Computed values

According to PET-MAD-S 1.6 (machine-learned potential), the (0 1 0) face of ordered AlP0.75As0.25 in Cm (5.9 Å slab) has a surface energy γ of 1.0 J m-2.
According to DFT (PBE), the (11-20) face of ordered AlAs0.5Sb0.5 in R3m (8.5 Å slab) has a conduction band minimum below the vacuum level of 4.1 eV.
According to RPBE, Y2TiNiO6 in P21/c has a max. atomic spin moment ms of 1.539 Bohr magnetons.
According to DFT (PBE), the (0 0 1) face of rock-salt vanadium carbide in Fm-3m (8.3 Å slab) has a WF of 4.2 eV. Measurements on VC (Fm-3m) find a work function of 3.85 eV (298 K).
At the PET-OMat-S (machine-learned potential) level, niobium incorporated on the vanadium sublattice (Nb_V) in Ta2VB6 in R-3m (1 of 4 replaced) shows a substitutional energy of 0.0 eV.
According to rSCAN, perovskite RbMnF3 in Pm-3m has a max. atomic spin moment ms of 4.283 Bohr magnetons.
According to LDA (VWN), the (110) surface of TaNbTc2 in Fm-3m (4.5 Å film) (remark: doubtful) has a N(E) within ~0.2 eV of EF of 0.955 states/eV per atom.
At the WC level, a (110) film of titanium nitride (TiN) (around 8 angstroms thick, outermost titanium swapped out for zirconium) shows a N(E) within ~0.2 eV of EF of 0.555 states/eV per atom.
At the r2SCAN+D3(BJ) level, ordered Mo0.25W0.75S3 in P4 shows an E_form of -0.5 eV per atom.
According to SevenNet-0 (machine-learned potential), a neutral hydrogen interstitial defect (H_i) in SnSSe in P3m1 (36-atom cell, chemical potentials of the pure elements) (remark: doubtful: it includes the strain energy of another functional's geometry) has a formation enthalpy of 0.4 eV.
At the AM05 level, antimony incorporated on the tin sublattice (SbSn) in ordered Sn0.25Si0.25Ge0.5 in R3m (1 of 7 replaced) shows a substitutional energy of 0.5 eV.
At the DFT (PBEsol) level, the (0 0 1) face of scheelite zirconium germanate (10.5 Å slab) shows a conduction band minimum below the vacuum level of 3.8 eV.